Calculated properties

PBE0-1/3+SOC run on ordered Cd0.5Hg0.5S0.25Te0.75 (P3m1, trigonal), (0001) in-plane biaxial strain of +1% finished: atomic volume = 32.7 A^3/atom